First-principles data

crystal & symmetry & system & method & remark & result \\
\hline
rhombohedral LaGaO₃ & - & element: O, temperature: 1200, vacancies: 2 & PET-MAD corrected by r2SCAN+U, by classical dynamics & - & log10 of the O tracer diffusion coefficient (or its upper bound) at 1200 K with 2% O vacancies, from MD with a DFT-corrected potential -6.12 cm²/s; base-10 logarithm of the partial ionic conductivity of oxygen at 1200 K with 2% of O sites unoccupied (value or upper bound) -0.55 log₁₀ of S/cm; activation energy for O diffusion with 2% O vacancies from MD with a DFT-corrected potential 0.43 eV \\
BaCdO₂ & P3₁21 & element: O, temperature: 1200, vacancies: 2 & PET-MAD corrected by r2SCAN+U, by classical dynamics & - & log10 of the O tracer diffusion coefficient (or its upper bound) at 1200 K with 2% O vacancies, from MD with a DFT-corrected potential -6.31 cm²/s; base-10 logarithm of the partial ionic conductivity of oxygen at 1200 K with 2% of O sites unoccupied (value or upper bound) -0.67 log₁₀ of S/cm \\
BaMgO₂ & P3₁21 & element: O, temperature: 1200, vacancies: 2 & PET-MAD corrected by r2SCAN+U, by classical dynamics & an upper limit & log10 of the O tracer diffusion coefficient (or its upper bound) at 1200 K with 2% O vacancies, from MD with a DFT-corrected potential -8.04 cm²/s; base-10 logarithm of the partial ionic conductivity of oxygen at 1200 K with 2% of O sites unoccupied (value or upper bound) -2.68 log₁₀ of S/cm \\
monoclinic Bi₂O₃ & - & element: O, temperature: 1200, vacancies: 2 & PET-MAD corrected by r2SCAN+U, by classical dynamics & - & log10 of the O tracer diffusion coefficient (or its upper bound) at 1200 K with 2% O vacancies, from MD with a DFT-corrected potential -6.80 cm²/s; log₁₀ of the MD-simulated 1200 K O ionic conductivity σ (O vacancy fraction 2%, DFT-corrected machine-learning potential, may be an upper limit) -1.36 S/cm; activation energy for O diffusion with 2% O vacancies from MD with a DFT-corrected potential 1.01 eV \\
La₆Bi₈O₂₁ & C2/m & element: O, temperature: 1200, vacancies: 2 & PET-MAD corrected by r2SCAN, by classical dynamics & - & log10 of the O tracer diffusion coefficient (or its upper bound) at 1200 K with 2% O vacancies, from MD with a DFT-corrected potential -5.32 cm²/s; base-10 logarithm of the partial ionic conductivity of oxygen at 1200 K with 2% of O sites unoccupied (value or upper bound) 0.20 log₁₀ of S/cm; activation energy for O diffusion with 2% O vacancies from MD with a DFT-corrected potential 0.49 eV \\
Sr₂PbO₄ & Pbam & element: O, temperature: 1200, vacancies: 2 & PET-OMAD corrected by PBEsol, by classical dynamics & perhaps an upper limit & log10 of the O tracer diffusion coefficient (or its upper bound) at 1200 K with 2% O vacancies, from MD with a DFT-corrected potential -6.96 cm²/s \\
CaBi₂O₄ & C2/m & element: O, temperature: 1200, vacancies: 2 & PET-MAD corrected by r2SCAN+U, by classical dynamics & - & log10 of the O tracer diffusion coefficient (or its upper bound) at 1200 K with 2% O vacancies, from MD with a DFT-corrected potential -6.06 cm²/s; base-10 logarithm of the partial ionic conductivity of oxygen at 1200 K with 2% of O sites unoccupied (value or upper bound) -0.41 log₁₀ of S/cm; activation energy for O diffusion with 2% O vacancies from MD with a DFT-corrected potential 1.53 eV \\
YPaO4 & I41/amd & element: O, temperature: 1200, vacancies: 2 & PET-MAD corrected by r2SCAN, by classical dynamics & - & log10 of the O tracer diffusion coefficient (or its upper bound) at 1200 K with 2% O vacancies, from MD with a DFT-corrected potential -6.34 cm²/s; base-10 logarithm of the partial ionic conductivity of oxygen at 1200 K with 2% of O sites unoccupied (value or upper bound) -0.73 log₁₀ of S/cm; activation energy for O diffusion with 2% O vacancies from MD with a DFT-corrected potential 0.46 eV \\
La₁₀Mg₅Ga₂Ge₃O₂₉ & P1 & element: O, temperature: 1200, vacancies: 2 & PET-MAD corrected by r2SCAN+U, by classical dynamics & - & log10 of the O tracer diffusion coefficient (or its upper bound) at 1200 K with 2% O vacancies, from MD with a DFT-corrected potential -6.05 cm²/s; base-10 logarithm of the partial ionic conductivity of oxygen at 1200 K with 2% of O sites unoccupied (value or upper bound) -0.44 log₁₀ of S/cm; activation energy for O diffusion with 2% O vacancies from MD with a DFT-corrected potential 0.51 eV \\
Sr₂La₆Mg₄Ge₄O₂₃ & P1 & element: O, temperature: 1200, vacancies: 2 & PET-MAD corrected by r2SCAN+U, by classical dynamics & - & log10 of the O tracer diffusion coefficient (or its upper bound) at 1200 K with 2% O vacancies, from MD with a DFT-corrected potential -6.24 cm²/s; base-10 logarithm of the partial ionic conductivity of oxygen at 1200 K with 2% of O sites unoccupied (value or upper bound) -0.76 log₁₀ of S/cm; activation energy for O diffusion with 2% O vacancies from MD with a DFT-corrected potential 0.62 eV \\
La₃Bi₅O₁₂ & I2₁3 & element: O, temperature: 1200, vacancies: 2 & PET-MAD corrected by r2SCAN+U, by classical dynamics & - & log10 of the O tracer diffusion coefficient (or its upper bound) at 1200 K with 2% O vacancies, from MD with a DFT-corrected potential -5.25 cm²/s; base-10 logarithm of the partial ionic conductivity of oxygen at 1200 K with 2% of O sites unoccupied (value or upper bound) 0.17 log₁₀ of S/cm; activation energy for O diffusion with 2% O vacancies from MD with a DFT-corrected potential 0.54 eV \\
Lu₃Bi₅O₁₂ & I4̄3m & element: O, temperature: 1200, vacancies: 2 & PET-MAD corrected by r2SCAN, by classical dynamics & - & log10 of the O tracer diffusion coefficient (or its upper bound) at 1200 K with 2% O vacancies, from MD with a DFT-corrected potential -6.30 cm²/s; base-10 logarithm of the partial ionic conductivity of oxygen at 1200 K with 2% of O sites unoccupied (value or upper bound) -0.84 log₁₀ of S/cm \\